Simulation summary

Crystal, Symmetry, System, Functional, Remark, Volume [Å³/atom]
Fe₆PtNi, #123, "biaxial ε∥ = -2%, (001) plane", PET-OMat-S (machine-learned potential), doubtful: it relaxed to a cell whose proportions differ from the given one's by over 8%, 12.2